Computed values

Q: What does PBEsol give for Co (space group #194) (in shear on (11-20) along [0001], other stresses relaxed) (remark: past the first instability in PBEsol)?
A: The shortest Co-Co distance (among the unstrained crystal's neighbours, at the highest stress) is 2.34 Å and the longest Co-Co distance (among the unstrained crystal's neighbours, at the highest stress) is 2.65 Å.